Simulation summary

compound  space group  case  functional  remark  result
yttrium-doped Hf0.5Zr0.5O2 in the polar Pca2_1 phase, Y on 6.25% of cation sites with compensating V_O on 1.56% of O sites  -  biaxially strained (-1%) (111) film, single Hf15Zr15Y2O63 SQS, coherent polarization reversal through the tetragonal structure  r²SCAN+rVV10  not checked against measurements; probably an upper bound  switching barrier 50.8 meV per formula unit
the aqueous cleavage of the Si-N bond of Si(NH2)2(OH)-NH2 (a cluster model of silicon nitride) by water  -  3 further explicit waters, in pure water, associative path  ωB97M-V/SMD//B3LYP-D4  this method missed its lab check  Gibbs energy of the reactant complex relative to the separated reactants (25 °C) 11.2 kJ/mol; Gibbs energy of the first transition state relative to the separated reactants (Si-O forms and 2 H transfers, 25 °C) 59.4 kJ/mol; Gibbs energy of the intermediate relative to the separated reactants (adduct, 25 °C) -8.4 kJ/mol; Gibbs energy of the second transition state relative to the separated reactants (Si-N breaks, 25 °C) -2.4 kJ/mol; Gibbs energy of the product complex relative to the separated reactants (25 °C) -62.4 kJ/mol
gas-phase reaction RuCp(allyl)(CO) → RuCp(allyl) + CO  -  -  CCSD(T)//PBE0-D3(BJ)  -  bond dissociation enthalpy at 298 K 205.0 kJ/mol
polar orthorhombic (Pca21) Hf0.5Zr0.5O2  -  (111) film at -1% biaxial strain, one quasi-random Hf16Zr16O64 cell, single domain, axis 1 the long one and 3 along the polarization as counted from fluorite  LDA  not checked against measurements  elastic constant C44 94 GPa; elastic constant C55 103 GPa; elastic constant C66 143 GPa
gaseous NiCl2(cod)  -  name: dichloro(1,5-cyclooctadiene)nickel  ωB97M-V//ωB97X-D3(BJ)  -  ground-state spin multiplicity 3
Co substituting for Al at the Σ5 (310)[001] symmetric tilt grain boundary in CsCl-type RuAl  -  1.18 solute atoms per nm²  PBEsol  not checked against measurements  segregation energy from the same sort of site in bulk RuAl (negative if bound) (most stable site) -0.41 eV
gas-phase dissociative ionization e⁻ + ZnMe(OEt) → Zn(OEt) + CH3⁺ + 2 e⁻  -  -  B2GP-PLYP-D3(BJ)//ωB97X-D3(BJ)  not checked against measurements  thermochemical threshold energy at 0 K 12.92 eV
InGaZnO4 (amorphous, quench rate = 270 K/ps)  -  O atom (bonded to 1 In, 1 Ga and 2 Zn; 3.26 Å from the defect) at an O vacancy (charge +2; the missing O was bonded to 1 In, 1 Ga and 1 Zn; nearest metals Zn at 1.7 Å, In at 2.1 Å, Ga at 2.9 Å, Zn at 3.2 Å and Zn at 3.5 Å)  r²SCAN  not checked against measurements; a learned potential made the glass; includes a lasting rearrangement of the glass; without the cell's charged background, about 0.2 eV higher per unit of positive charge; with the core hole its sign may differ  initial-state O 1s binding-energy shift (relative to its element's mean in the defect-free film) 0.41 eV; initial-state O 1s binding-energy shift (relative to the same atom without the defect) 0.10 eV
Si  #227  (210)-oriented surface, step-cut slab, t = 18.2 Å, 2D cell parameters 6.66 Å, 10.18 Å and 103°  r²SCAN  may be a surface state  depth of the highest filled level below the vacuum level 5.20 eV
V_O defect in amorphous In-Zn oxide, In/Zn = 1/2  -  sample #3, 156 atoms  HISS  a learned potential made the glass; not checked against measurements  transition level below conduction band (+2/0, between each charge's most stable site) 0.11 eV
the gas-phase dissociation IF → I + F  -  -  ωB97M-V//ωB97X-D3(BJ)  not checked against measurements  bond dissociation energy at 0 K 2.65 eV
aqueous reaction of OH⁻ with [B(OH)2F-OSiH3]⁻ (a cluster representing borosilicate glass) that breaks the B–O bond  -  with 3 extra water molecules treated explicitly, 1 mol L⁻¹ etchant, via a dissociative pathway  PBE0-D3(BJ)/SMD//B3LYP-D4  this method missed its lab check; the change with temperature is unreliable; continuum solvation is poor at so high a charge  log10 of the Eyring rate per bond in s⁻¹ (80 °C, 1 mol/L of etchant) 0.3
RhSi  #198  isolated [111] nanowire with a diameter of 0.45 nm, made, wire stoichiometry Rh5Si5, 10 atoms in the 1D unit cell, temperature 300 K, axial current flow  PBEsol on rescaled r²SCAN geometries  not checked against measurements; partly reconstructed from the ideal cut; very sensitive to the Fermi level  ballistic conductance (Fermi level shifted by -0.2 eV) 0.154 G₀; ballistic conductance (Fermi level shifted by -0.1 eV) 1.33 G₀; ballistic conductance (Fermi level shifted by +0.1 eV) 1.92 G₀; ballistic conductance (Fermi level shifted by +0.2 eV) 2.06 G₀
amorphous InGaZnO_x (In/Ga/Zn molar ratio 2/1/2)  -  O atom (bonded to 2 In and 2 Zn at 1.91 to 2.26 Å), defect-free quenched configuration #3  LAK on r²SCAN geometries  such values missed their lab check; a learned potential made the glass  quadrupole coupling C_Q of ¹⁷O 2.27 MHz
Hacac adsorbed on Ir(211)  -  Hacac: acetylacetone (enol)  detailed balance with unit sticking on r²SCAN+rVV10//rev-vdW-DF2  the same calculation in rev-vdW-DF2 missed its lab check on binding energies  log10 of the desorption rate constant in s⁻¹ (200 °C) -9.8; log10 of the desorption rate constant in s⁻¹ (300 °C) -4.8; log10 of the desorption rate constant in s⁻¹ (400 °C) -1.4
second activated complex formed as HCl splits the gallium–oxygen bond of Ga(OH)F(H2O)-OGa(OH)2(H2O) (a cluster mimicking Ga2O3) in aqueous solution  -  3 further explicit waters, etchant at 1 mol/L, its parts already together, a path on which the metal first binds the new group; at this point: Ga-O breaks  B3LYP-D4/C-PCM  -  Ga-O distance (bond to the leaving group) 2.764 Å; magnitude of the imaginary frequency 57 cm-1